Q: What does transition-state theory on rev-vdW-DF2//r2SCAN+rVV10 give for the reaction SiMe2Cl2 → C2H5Cl2Si* + H* (by C-H scission; SiMe2Cl2 = dichlorodimethylsilane) on bare (111) face of copper (A = 0.88 nm², P = 10 Pa) (remark: this method missed its lab check on sticking probabilities; with estimated vibrations)?
A: The log10 of the rate constant of the reaction from the adsorbed state in s⁻¹ (250 °C) is -1.1.

Q: What does transition-state theory on rev-vdW-DF2//r2SCAN+rVV10 give for the reaction Ru(tmm)(CO)3 → Ru(tmm)(CO)2* + CO* (Ru(tmm)(CO)3 = tricarbonyl(trimethylenemethane)ruthenium) at a full inhibitor layer of phenylphosphonic acid (bound by PhPO3H2 → PC6H6O3* + ½ H2; 1.9 per nm²), less one molecule per cell, on bare Ru(0001) (1.57 nm² cell, gas at 10 Pa) (remark: not checked against measurements; from a constrained structure, not a true saddle; no saddle was found; with estimated vibrations)?
A: The log10 of the forward rate per site in s⁻¹, ignoring the reverse reaction (250 °C) is 4.2.

Q: What does optB88-vdW//r2SCAN+rVV10 give for H2O adsorbed on a full inhibitor layer of butyltrihydroxysilane (bound by Si(nBu)(OH)3 + H* → SiC4H11O2* + H2O; 2.8 per nm²) on amorphous SiO2 with 4.1 OH/nm² (supercell area of 1.45 nm²) (remark: r2SCAN+rVV10 missed its lab check on layers' densities and losses; one patch of a glass that a learned potential made; the slab has a lower form)?
A: The molecular adsorption energy (negative if bound) is -0.89 eV.

Q: What does transition-state theory on optB88-vdW//r2SCAN+rVV10 give for H2O adsorbed on a full inhibitor layer of iodoethane (bound by EtI → C2H5* + I*; 1.7 per nm²) on amorphous HfO2 with 6.7 OH/nm² (A = 1.19 nm², P = 10 Pa) (remark: r2SCAN+rVV10 missed its lab check on layers' densities and losses; one patch of a glass that a learned potential made)?
A: The log10 of the equilibrium fractional coverage by the intact molecule, ignoring reactions (250 °C) is -5.5.

Task: estimate the transition-state theory on rev-vdW-DF2//r2SCAN+rVV10 result for Mo(CO)6 adsorbed on a full inhibitor layer of aniline (bound by aniline → C6H6N* + ½ H2; 2.7 per nm²), less one molecule per cell, on bare (110) face of tungsten (A = 1.48 nm², P = 10 Pa) (remark: not checked against measurements; with estimated vibrations).
Answer: log10 of the equilibrium fractional coverage by the intact molecule, ignoring reactions (250 °C) -10.6

Q: What does optB88-vdW//r2SCAN+rVV10 give for tricarbonyl(trimethylenemethane)ruthenium adsorbed on a full inhibitor layer of (dimethylamino)dimethyl(octyl)silane (bound by SiMe2(nOct)(NMe2) → SiC12H28N* + ½ H2; 1.1 per nm²), less one molecule per cell, on clean TiN(100) (supercell area of 1.78 nm²) (remark: not checked against measurements; its electronic state is in doubt)?
A: The molecular adsorption energy (negative if bound) is -1.52 eV.

Task: estimate the transition-state theory on r2SCAN+rVV10 result for the reaction [C4H9S]* + Ru(EtCp)2 → EtCp* + [C4H9S]Ru(EtCp) (Ru(EtCp)2 = bis(ethylcyclopentadienyl)ruthenium) at a full inhibitor layer of butanethiol (bound by BuSH → C4H9S* + ½ H2; 5.0 per nm²), less one molecule per cell, on (2×1)-O/Mo(110) with 1/2 ML of O at 3-fold sites (A = 1.82 nm², P = 10 Pa) (remark: not checked against measurements; a higher saddle may lie on the way; from a constrained structure, not a true saddle; the reference layer relaxed to a lower form; with estimated vibrations).
Answer: log10 of the prefactor of the reaction from the adsorbed state in s⁻¹ (250 °C) 13.5 and log10 of the rate constant of the reaction from the adsorbed state in s⁻¹ (250 °C) -19.1

Task: estimate the transition-state theory on r2SCAN+rVV10 result for the reaction Ru(acac)(CO)2* + H2 → RuH(CO)2* + Hacac on amorphous Si3N4 with 4.3 NH2 and 4.3 NH per nm², carrying the product of N-H* + Ru(acac)2(CO)2 → N-Ru(acac)(CO)2* + Hacac (2.33 nm² cell, gas at 10 Pa) (remark: not checked against measurements; its edge-sharing tetrahedra may be unusually reactive; one patch of a glass that a learned potential made; the precursor's own reaction is doubtful; the slab has a lower form).
Answer: log10 of the net rate per site in s⁻¹, ignoring competing reactions (150 °C) -4.4, log10 of the net rate per site in s⁻¹, ignoring competing reactions (250 °C) -3.1, log10 of the net rate per site in s⁻¹, ignoring competing reactions (350 °C) -2.3 and log10 of the net rate per site in s⁻¹, ignoring competing reactions (450 °C) -1.6

Q: What does transition-state theory on HSE06-D3(BJ)//r2SCAN+rVV10 give for the reaction F* + MoCl5 → Cl* + MoFCl4 on amorphous Al2O3 slab terminated by 7.2 F per nm² (A = 1.11 nm², P = 10 Pa) (remark: r2SCAN+rVV10 missed its lab check on sticking probabilities; includes a rearrangement of the surface; one patch of a glass that a learned potential made; other bonds change too; the adsorbed molecule has a nearly broken bond; the slab has a lower form; with estimated vibrations)?
A: The Arrhenius activation energy of the reaction from the adsorbed state (250 °C) is 0.26 eV, the log10 of the rate constant of the reaction from the adsorbed state in s⁻¹ (250 °C) is 9.5 and the log10 of the forward rate per site in s⁻¹, ignoring the reverse reaction (250 °C) is 4.1.

Task: estimate the transition-state theory on rev-vdW-DF2//r2SCAN+rVV10 result for MoO2Cl2 adsorbed on a full inhibitor layer of bis(dimethylamino)dimethylsilane (bound by SiMe2(NMe2)2 + H* → SiC4H12N* + C2H7N; 2.0 per nm²) on amorphous MoO3 with 4.1 OH per nm² (a model of molybdenum's native oxide) (1.46 nm² cell, gas at 10 Pa) (remark: not checked against measurements; one patch of a glass that a learned potential made; with estimated vibrations).
Answer: log10 of the equilibrium fractional coverage by the intact molecule, ignoring reactions (400 °C) -9.6